Simulation summary

Formula & System & Theory & Remark & Local moment μ(MgF4) (within atomic spheres, t = 70.64 fs) [μ_B] & Local moment μ(MgF4) (within atomic spheres, t = 83.99 fs) [μ_B] \\
\hline
initially bare MgO(100), then modified (O replaced by 2 F: 11.4 per nm²) & recoil ejection of MgF4 from the surface, kick along the outward normal to the group MgF4 as a whole with ligands that it shared with its neighbours, which has 1 Mg-F and 7 F-Mg bonds to the surface and whose Mg lies 0.45 Å below the highest atom, 1.41 nm² cell at 0 K, one trajectory after a recoil of 23.88 eV & r2SCAN molecular dynamics & the fragment may still share charge with the slab where its flight was stopped & 0.00 & 0.00 \\